DFT results

With r2SCAN, we obtain for monoclinic Ba2Al3GaSe8 (barium aluminum gallium selenide) (space group Pm) an E_form of -1.47 eV/atom.

With PBEsol, we obtain for tetragonal Bi2CuO4 (bismuth copper oxide) (space group I4/mmm) a density of states N(E) averaged over approximately EF ± 0.2 eV of 0.317 states/eV per atom.

With LDA, we obtain for a Pt atom occupying a Ru lattice site in modified-fluorite RuO2 (1 out of 8) a density of states N(E) averaged over approximately EF ± 0.4 eV of 0.501 states/eV per atom.

Calculations on monoclinic Cs2BaThS4 (cesium barium thorium sulfide) (space group P2/m) with MACE-MPA-0 (machine-learned potential) yield a bulk modulus of 32 GPa.

With r2SCANh, we obtain for orthorhombic Mg2SnGeN4 (space group Pmn21) a computed maximum gap around the Fermi energy of 2.702 eV and a computed electronic gap between occupied and empty levels of 2.702 eV.

Calculations on a neutral vacancy on the As sublattice in trigonal U2AsN2 (space group P-3m1) (30-site supercell) with PBEsol yield a density of states N(E) averaged over approximately EF ± 0.4 eV of 1.762 states/eV per atom, a spin polarization near the Fermi level of 65.30 %, a M_tot per cell of 20.12 μ_B and a maximum site-projected spin moment of 1.272 μ_B.

Calculations on the (10-10) surface of InGa3Al2N6 (space group P31m) (9.6 Å film) with N12-SX yield an EA of 3.25 eV.

With r2SCAN, we obtain for the hexagonal HNiOCl(11-20) surface (space group P63mc) (slab thickness = 8.3 Å) an E_surf of 0.49 J/m2.